{"compound": "Ru2Sn3", "space_group": "Pcca, #54", "method": "r²SCAN", "average atomic basin volume of ruthenium from Bader analysis [Å^3]": 19.0, "average atomic basin volume of tin from Bader analysis [Å^3]": 19.2}
{"compound": "Y2In2Ga", "space_group": "C2/m, #12", "method": "r²SCAN", "average atomic basin volume of yttrium from Bader analysis [Å^3]": 18.4, "average atomic basin volume of indium from Bader analysis [Å^3]": 31.4, "average atomic basin volume of gallium from Bader analysis [Å^3]": 25.1}
{"compound": "Y8SiTe4Se3", "space_group": "R-3m, #166", "method": "r2SCAN+rVV10", "average atomic basin volume of yttrium from Bader analysis [Å^3]": 16.7, "average atomic basin volume of silicon from Bader analysis [Å^3]": 34.3, "average atomic basin volume of tellurium from Bader analysis [Å^3]": 40.1, "average atomic basin volume of selenium from Bader analysis [Å^3]": 32.1}
{"compound": "Ca(NH3)(H5BN)2", "space_group": "P21/c", "method": "r2SCAN+rVV10", "average atomic basin volume of calcium from Bader analysis [Å^3]": 12.9, "average atomic basin volume of boron from Bader analysis [Å^3]": 2.9, "average atomic basin volume of nitrogen from Bader analysis [Å^3]": 16.4, "average atomic basin volume of hydrogen from Bader analysis [Å^3]": 6.7}
{"compound": "Ti4MnFe3", "space_group": "P4/mmm, #123", "method": "r²SCAN", "average atomic basin volume of titanium from Bader analysis [Å^3]": 9.6, "average atomic basin volume of manganese from Bader analysis [Å^3]": 16.1, "average atomic basin volume of iron from Bader analysis [Å^3]": 16.1}
{"compound": "K3Na3VI8", "space_group": "R-3m, #166", "method": "r2SCAN+U+rVV10", "average atomic basin volume of potassium from Bader analysis [Å^3]": 22.5, "average atomic basin volume of sodium from Bader analysis [Å^3]": 10.3, "average atomic basin volume of vanadium from Bader analysis [Å^3]": 14.2, "average atomic basin volume of iodine from Bader analysis [Å^3]": 54.6}
{"compound": "Rb2UI6", "space_group": "P2_1/c, #14", "method": "r2SCAN+U", "average atomic basin volume of rubidium from Bader analysis [Å^3]": 31.1, "average atomic basin volume of uranium from Bader analysis [Å^3]": 21.9, "average atomic basin volume of iodine from Bader analysis [Å^3]": 56.0}
{"compound": "ordered Y3Mg0.5Zn0.5", "space_group": "I4/mmm, #139", "method": "r²SCAN", "average atomic basin volume of yttrium from Bader analysis [Å^3]": 27.5, "average atomic basin volume of magnesium from Bader analysis [Å^3]": 28.0, "average atomic basin volume of zinc from Bader analysis [Å^3]": 34.5}
{"compound": "C5H4CuNS", "space_group": "C2/c, #15", "method": "r2SCAN+rVV10", "average atomic basin volume of nitrogen from Bader analysis [Å^3]": 13.6, "average atomic basin volume of hydrogen from Bader analysis [Å^3]": 6.0, "average atomic basin volume of copper from Bader analysis [Å^3]": 14.2, "average atomic basin volume of carbon from Bader analysis [Å^3]": 10.8, "average atomic basin volume of sulfur from Bader analysis [Å^3]": 22.4}
{"compound": "RbAc(SeO3)2", "space_group": "Cc, #9", "method": "r²SCAN", "average atomic basin volume of rubidium from Bader analysis [Å^3]": 27.1, "average atomic basin volume of actinium from Bader analysis [Å^3]": 21.7, "average atomic basin volume of selenium from Bader analysis [Å^3]": 16.5, "average atomic basin volume of oxygen from Bader analysis [Å^3]": 17.6}
{"compound": "Sc3GeC", "space_group": "Pm-3m, #221", "method": "r²SCAN", "average atomic basin volume of scandium from Bader analysis [Å^3]": 11.5, "average atomic basin volume of germanium from Bader analysis [Å^3]": 35.7, "average atomic basin volume of carbon from Bader analysis [Å^3]": 16.9}
{"compound": "(BrF4)(AsF6)", "space_group": "P-1, #2", "method": "r2SCAN+rVV10", "average atomic basin volume of arsenic from Bader analysis [Å^3]": 5.1, "average atomic basin volume of bromine from Bader analysis [Å^3]": 9.7, "average atomic basin volume of fluorine from Bader analysis [Å^3]": 14.5}
{"compound": "C16H18BrNO4", "space_group": "P21", "method": "r2SCAN+rVV10", "average atomic basin volume of carbon from Bader analysis [Å^3]": 9.2, "average atomic basin volume of hydrogen from Bader analysis [Å^3]": 6.3, "average atomic basin volume of oxygen from Bader analysis [Å^3]": 15.8, "average atomic basin volume of nitrogen from Bader analysis [Å^3]": 6.8, "average atomic basin volume of bromine from Bader analysis [Å^3]": 38.4}
{"compound": "KNa2TaS4", "space_group": "Pmn2_1, #31", "method": "r2SCAN+rVV10", "average atomic basin volume of potassium from Bader analysis [Å^3]": 21.3, "average atomic basin volume of sodium from Bader analysis [Å^3]": 10.0, "average atomic basin volume of tantalum from Bader analysis [Å^3]": 14.5, "average atomic basin volume of sulfur from Bader analysis [Å^3]": 37.2}
{"compound": "Na2AgYCl6", "space_group": "R3, #146", "method": "r2SCAN+rVV10", "average atomic basin volume of sodium from Bader analysis [Å^3]": 9.1, "average atomic basin volume of silver from Bader analysis [Å^3]": 20.1, "average atomic basin volume of yttrium from Bader analysis [Å^3]": 14.0, "average atomic basin volume of chlorine from Bader analysis [Å^3]": 32.6}
{"compound": "Nb2VZn", "space_group": "P4/mmm, #123", "method": "r²SCAN", "average atomic basin volume of niobium from Bader analysis [Å^3]": 17.2, "average atomic basin volume of vanadium from Bader analysis [Å^3]": 12.8, "average atomic basin volume of zinc from Bader analysis [Å^3]": 16.0}
{"compound": "Ca2PaF11", "space_group": "Ibam, #72", "method": "r²SCAN", "average atomic basin volume of calcium from Bader analysis [Å^3]": 12.1, "average atomic basin volume of protactinium from Bader analysis [Å^3]": 14.3, "average atomic basin volume of fluorine from Bader analysis [Å^3]": 15.9}
{"compound": "Fe2CrBr8", "space_group": "Cm, #8", "method": "r2SCAN+U+rVV10", "average atomic basin volume of iron from Bader analysis [Å^3]": 13.2, "average atomic basin volume of chromium from Bader analysis [Å^3]": 10.3, "average atomic basin volume of bromine from Bader analysis [Å^3]": 35.6}
{"compound": "La2Rh4Ge3Sb", "space_group": "P-4m2, #115", "method": "r²SCAN", "average atomic basin volume of lanthanum from Bader analysis [Å^3]": 21.1, "average atomic basin volume of rhodium from Bader analysis [Å^3]": 20.2, "average atomic basin volume of germanium from Bader analysis [Å^3]": 16.9, "average atomic basin volume of antimony from Bader analysis [Å^3]": 20.1}
{"compound": "CsRbSiTeS2", "space_group": "C2/m, #12", "method": "r2SCAN+rVV10", "average atomic basin volume of cesium from Bader analysis [Å^3]": 39.6, "average atomic basin volume of rubidium from Bader analysis [Å^3]": 29.9, "average atomic basin volume of silicon from Bader analysis [Å^3]": 8.9, "average atomic basin volume of tellurium from Bader analysis [Å^3]": 53.0, "average atomic basin volume of sulfur from Bader analysis [Å^3]": 37.3}
{"compound": "Zr3RhIr2Ga3", "space_group": "P-62m", "method": "r²SCAN", "average atomic basin volume of zirconium from Bader analysis [Å^3]": 13.3, "average atomic basin volume of rhodium from Bader analysis [Å^3]": 19.9, "average atomic basin volume of iridium from Bader analysis [Å^3]": 23.9, "average atomic basin volume of gallium from Bader analysis [Å^3]": 15.3}
{"compound": "TlCuMnSe2", "space_group": "I-4m2, #119", "method": "r²SCAN", "average atomic basin volume of thallium from Bader analysis [Å^3]": 30.0, "average atomic basin volume of copper from Bader analysis [Å^3]": 14.3, "average atomic basin volume of manganese from Bader analysis [Å^3]": 12.9, "average atomic basin volume of selenium from Bader analysis [Å^3]": 28.6}
{"compound": "La6Ni2Au", "space_group": "Immm, #71", "method": "r²SCAN", "average atomic basin volume of lanthanum from Bader analysis [Å^3]": 28.7, "average atomic basin volume of nickel from Bader analysis [Å^3]": 22.9, "average atomic basin volume of gold from Bader analysis [Å^3]": 38.8}
{"compound": "CuPdSbS3", "space_group": "P212121", "method": "r²SCAN", "average atomic basin volume of copper from Bader analysis [Å^3]": 13.3, "average atomic basin volume of palladium from Bader analysis [Å^3]": 18.1, "average atomic basin volume of antimony from Bader analysis [Å^3]": 22.8, "average atomic basin volume of sulfur from Bader analysis [Å^3]": 22.1}
{"compound": "V5WCr4", "space_group": "P4/mmm, #123", "method": "r²SCAN", "average atomic basin volume of vanadium from Bader analysis [Å^3]": 11.3, "average atomic basin volume of tungsten from Bader analysis [Å^3]": 18.6, "average atomic basin volume of chromium from Bader analysis [Å^3]": 14.0}
{"compound": "V15Mo", "space_group": "Cmmm, #65", "method": "r²SCAN", "average atomic basin volume of vanadium from Bader analysis [Å^3]": 13.2, "average atomic basin volume of molybdenum from Bader analysis [Å^3]": 19.3}
{"compound": "tantalum(V) oxide", "space_group": "C2/m, #12", "method": "r2SCAN+rVV10", "average atomic basin volume of tantalum from Bader analysis [Å^3]": 9.3, "average atomic basin volume of oxygen from Bader analysis [Å^3]": 15.1}
{"compound": "Pt3Ag2", "space_group": "P-3m1, #164", "method": "r²SCAN", "average atomic basin volume of platinum from Bader analysis [Å^3]": 16.8, "average atomic basin volume of silver from Bader analysis [Å^3]": 14.6}
{"compound": "C26H36Br2N4O6", "space_group": "P-1, #2", "method": "r2SCAN+rVV10", "average atomic basin volume of carbon from Bader analysis [Å^3]": 8.4, "average atomic basin volume of hydrogen from Bader analysis [Å^3]": 6.0, "average atomic basin volume of oxygen from Bader analysis [Å^3]": 16.8, "average atomic basin volume of nitrogen from Bader analysis [Å^3]": 13.8, "average atomic basin volume of bromine from Bader analysis [Å^3]": 36.1}
{"compound": "La3PSe6", "space_group": "Cmc2_1, #36", "method": "r2SCAN+rVV10", "average atomic basin volume of lanthanum from Bader analysis [Å^3]": 22.5, "average atomic basin volume of phosphorus from Bader analysis [Å^3]": 22.2, "average atomic basin volume of selenium from Bader analysis [Å^3]": 35.3}
{"compound": "ZrIrSb", "space_group": "F-43m, #216", "method": "r²SCAN", "average atomic basin volume of zirconium from Bader analysis [Å^3]": 14.3, "average atomic basin volume of iridium from Bader analysis [Å^3]": 25.0, "average atomic basin volume of antimony from Bader analysis [Å^3]": 24.1}
{"compound": "Sc2Te", "space_group": "Immm, #71", "method": "r²SCAN", "average atomic basin volume of scandium from Bader analysis [Å^3]": 17.9, "average atomic basin volume of tellurium from Bader analysis [Å^3]": 36.8}